Computed values

| Formula | Space group | Case | Functional | Remark | Result |
|---|---|---|---|---|---|
| CoSi₂ | #225 | isolated 1.84 nm thick (111) slab, 18 atomic layers, Si termination top and bottom, bulk-truncated d12(Si–Co) = 0.77 Å, ordered N adatoms (8.2 nm⁻²) on the top face only | r2SCAN meta-GGA | this method missed its lab check on elements' work functions; the adsorbed layer is unstable against desorbing as molecules | work function Φ averaged over both faces 5.15 eV |
| an adlayer of atomic Cl on Mo(321) | - | 1.11 nm² cell | rev-vdW-DF2 | - | eΦ at an adsorbate coverage of 7.2 per nm² 5.08 eV; q_Bader per adsorbate (average, 7.2 nm⁻²) -0.56 e; eΦ at an adsorbate coverage of 9.0 per nm² 5.02 eV; q_Bader per adsorbate (average, 9.0 nm⁻²) -0.55 e; eΦ at an adsorbate coverage of 10.8 per nm² 5.13 eV; q_Bader per adsorbate (average, 10.8 nm⁻²) -0.52 e |
| an adlayer of C2H4 on Ir(111) | - | 1.03 nm² cell | rev-vdW-DF2 | - | eΦ at an adsorbate coverage of 1.0 per nm² 5.33 eV; q_Bader per adsorbate (average, 1.0 nm⁻²) -0.10 e; eΦ at an adsorbate coverage of 1.9 per nm² 5.03 eV; q_Bader per adsorbate (average, 1.9 nm⁻²) -0.13 e; eΦ at an adsorbate coverage of 2.9 per nm² 4.80 eV; q_Bader per adsorbate (average, 2.9 nm⁻²) -0.15 e |
| S-adsorbed Al(110) (θ = 2.2 S/nm², initially adsorbate-free surface) | - | simulation cell with a 0.90 nm² cross-section parallel to the surface | r2SCAN+rVV10 | this method missed its lab check on level shifts | electron work function 4.31 eV; change in work function from the unmodified surface 0.13 eV |
| NH adlayer on Al-terminated RuAl(100) | - | 1.07 nm² of surface per periodic cell | rev-vdW-DF2 | - | eΦ at an adsorbate coverage of 7.4 per nm² 3.70 eV; q_Bader per adsorbate (average, 7.4 nm⁻²) -1.41 e; eΦ at an adsorbate coverage of 9.3 per nm² 3.59 eV; q_Bader per adsorbate (average, 9.3 nm⁻²) -1.41 e; eΦ at an adsorbate coverage of 11.2 per nm² 3.47 eV; q_Bader per adsorbate (average, 11.2 nm⁻²) -1.41 e |
| CoSi | #198 | isolated 0.88 nm thick (100) slab, 16 atomic layers, both surfaces Co/Si-terminated and cleaved 0.87 Å above the next Co/Si layer | r2SCAN meta-GGA | this method missed its lab check on elements' work functions; magnetic here, unlike the bulk, perhaps spuriously | Φ 4.62 eV |
| layer of atomically adsorbed fluorine on the Si termination of ZrSi₂(021) (axis convention c < a < b) | - | 0.92 nm² of surface per periodic cell | rev-vdW-DF2 | the surface itself rearranges; lies above a mixture of thinner and denser layers in rev-vdW-DF2 | eΦ at an adsorbate coverage of 8.7 per nm² 5.61 eV; q_Bader per adsorbate (average, 8.7 nm⁻²) -0.86 e |
| one Nb atom on free-standing graphene with a divacancy whose 4 rim atoms are replaced by N | - | where it lands, in a periodic sheet of 70 atoms | r2SCAN+rVV10 | - | work function Φ from the vacuum level on the atom's side 3.63 eV |
| coherent epitaxial Mo film on Mg(0001) | - | θ = 2 ML | r2SCAN+rVV10 | - | electron work function 3.72 eV; d_min(first layer–Mg_sub) 3.05 Å; size of the outermost atomic layer's Hirshfeld spin moment, per atom 0.00 μB; surface-layer d-band centre with respect to the Fermi level -0.08 eV |
| H adlayer on the Al-terminated Al₃Ti(110) surface | - | 1.4 nm² of surface per periodic cell | rev-vdW-DF2 | the surface itself rearranges | eΦ at an adsorbate coverage of 23.6 per nm² 4.57 eV; q_Bader per adsorbate (average, 23.6 nm⁻²) -0.79 e |
| OH on CsCl-type RuSi(110) with mixed Ru/Si termination | - | 0.97 nm² of surface per periodic cell | rev-vdW-DF2 | - | eΦ at an adsorbate coverage of 8.2 per nm² 4.76 eV; q_Bader per adsorbate (average, 8.2 nm⁻²) -0.78 e; eΦ at an adsorbate coverage of 10.3 per nm² 5.05 eV; q_Bader per adsorbate (average, 10.3 nm⁻²) -0.74 e |
| coherent epitaxial W film on Pt(100) | - | θ = 3 ML | r2SCAN+rVV10 | - | electron work function 4.84 eV; d_min(first layer–Pt_sub) 2.71 Å; Bader charge per atom in the first layer 0.51 e; size of the outermost atomic layer's Hirshfeld spin moment, per atom 0.00 μB; surface-layer d-band centre with respect to the Fermi level 0.02 eV |
| Cu | Fm-3m | free-standing 1.99 nm diameter [110] nanowire, 69 atoms per repeat | r2SCAN meta-GGA | this method missed its lab check on elements' work functions | Φ 4.59 eV |
| Ti adlayer on the mixed N/Ti-terminated TiN(100) surface | - | 1.07 nm² of surface per periodic cell | rev-vdW-DF2 | lies above a mixture of thinner and denser layers in rev-vdW-DF2; the program warned about an electronic state | eΦ at an adsorbate coverage of 7.5 per nm² 3.64 eV; q_Bader per adsorbate (average, 7.5 nm⁻²) 0.35 e; eΦ at an adsorbate coverage of 13.0 per nm² 4.04 eV; q_Bader per adsorbate (average, 13.0 nm⁻²) 0.30 e |
| VSi2 | P6222 | free-standing 0.48 nm diameter [0001] nanowire, 9 atoms per repeat, as V3Si6 | RPBE on rescaled r2SCAN geometries | this method missed its lab check on elements' work functions; partly reconstructed from the ideal cut | Φ 4.27 eV |
| coherent epitaxial Ag film on Ru(0001) | - | 1-ML overlayer | r2SCAN+rVV10 | - | electron work function 4.68 eV; d_min(first layer–Ru_sub) 2.89 Å; Bader charge per atom in the first layer -0.04 e; size of the outermost atomic layer's Hirshfeld spin moment, per atom 0.00 μB; surface-layer d-band centre with respect to the Fermi level -4.55 eV |
| F adsorbed on clean cubic TaN(100), coverage 5.2 nm⁻² | - | simulation cell with a 0.77 nm² cross-section parallel to the surface | RPBE//r2SCAN+rVV10 | r2SCAN+rVV10's magnetism here may be an artefact; the starting surface has a lower form | electron work function 5.22 eV; change in work function from the unmodified surface 2.28 eV |
| CuAl₂ | #140 | isolated 1.84 nm thick (110) slab, atomic layers: 17, termination: Al on both faces, as-cut spacing to next Al layer: 1.35 Å, adsorbate: ordered N on top face, coverage: 4.9 atoms/nm² | r2SCAN meta-GGA | this method missed its lab check on elements' work functions | work function Φ averaged over both faces 4.54 eV |
| TiSi₂ | #70 | freestanding [010]-oriented nanowire, 0.57 nm in diameter,, a shortest and c longest, Ti₅Si₁₀ per period, 15 atoms in total | RPBE on rescaled r2SCAN geometries | this method missed its lab check on elements' work functions; partly reconstructed from the ideal cut; counted from a Fermi level inside its gap | Φ 4.34 eV |
| coherent epitaxial Ag film on W(110) | - | θ = 3 ML | r2SCAN+rVV10 | - | electron work function 4.41 eV; d_min(first layer–W_sub) 2.86 Å; Bader charge per atom in the first layer -0.14 e; size of the outermost atomic layer's Hirshfeld spin moment, per atom 0.00 μB; surface-layer d-band centre with respect to the Fermi level -4.48 eV |
| clean W(110) surface | - | inhibitor layer of trimethoxy(propyl)silane (bound by Si(nPr)(OMe)3 → SiC5H13O2* + CH2O* + ½ H2), lateral cell area 1.48 nm², 0.7 molecules per square nanometre | r2SCAN+rVV10 | - | workfunction 3.78 eV |
| MeC(NMe)2 adsorbed on the Al/Sc-terminated Al₃Sc(111) surface | - | 1.16 nm² cell, Me-amd: N,N'-dimethylacetamidinate | rev-vdW-DF2 | the surface itself rearranges; a forced packing, past saturation | eΦ at an adsorbate coverage of 4.3 per nm² 2.32 eV; q_Bader per adsorbate (average, 4.3 nm⁻²) -0.95 e |
| Rh | #225 | isolated 0.66 nm thick (111) slab, thickness: 3 atomic layers, adsorbate: N (ordered, top side only), coverage: 8 atoms/nm² | PBEsol on rescaled r2SCAN geometries | this method missed its lab check on elements' work functions | work function Φ averaged over both faces 5.65 eV |
| RhSi | #198 | freestanding [100]-oriented nanowire, 0.59 nm in diameter,, wire stoichiometry Rh₅Si₅, 10 atoms in the 1D unit cell | PBEsol on rescaled r2SCAN geometries | this method missed its lab check on elements' work functions; partly reconstructed from the ideal cut | Φ 4.76 eV |